DFT results

According to PBEsol+DMFT, ZrMnIr (Imma) ((001) in-plane biaxial strain of -0.75%) has a largest local d moment surviving at long times in the paramagnet of 1.737 Bohr magnetons, a maximum short-time (τ = 0) d-shell moment of 2.582 Bohr magnetons and a quasiparticle mass renormalisation of 2.733. According to PBEsol+DMFT, Pd₂Pt₃Ni₂ (I4mm) has a largest local d moment surviving at long times in the paramagnet of 0.527 Bohr magnetons, a maximum short-time (τ = 0) d-shell moment of 1.064 Bohr magnetons and a quasiparticle mass renormalisation of 1.592. According to PBEsol+DMFT, HfV₂SiC₄ (P3m1) (under 8 GPa pressure) has a largest local d moment surviving at long times in the paramagnet of 0.297 Bohr magnetons, a maximum short-time (τ = 0) d-shell moment of 1.726 Bohr magnetons and a quasiparticle mass renormalisation of 1.219. According to PBEsol+DMFT, chromium sulfide chloride (P3m1) has a largest local d moment surviving at long times in the paramagnet of 3.110 Bohr magnetons and a maximum short-time (τ = 0) d-shell moment of 3.319 Bohr magnetons. According to PBEsol+DMFT, PdAu (Pm3̄m) has a largest local d moment surviving at long times in the paramagnet of 0.042 Bohr magnetons, a maximum short-time (τ = 0) d-shell moment of 0.648 Bohr magnetons and a quasiparticle mass renormalisation of 1.055. According to PBEsol+DMFT, BaVNiP2 (I-4m2) has a largest local d moment surviving at long times in the paramagnet of 0.754 Bohr magnetons, a maximum short-time (τ = 0) d-shell moment of 1.990 Bohr magnetons and a quasiparticle mass renormalisation of 1.687. At the PBEsol+DMFT level, Fe₂Li₆CuAg (Cm) shows a largest local d moment surviving at long times in the paramagnet of 2.281 Bohr magnetons and a maximum short-time (τ = 0) d-shell moment of 2.585 Bohr magnetons. According to PBEsol+DMFT, CdMnSn (P4/nmm) (remark: not the ground state) has a largest local d moment surviving at long times in the paramagnet of 3.479 Bohr magnetons and a maximum short-time (τ = 0) d-shell moment of 3.621 Bohr magnetons.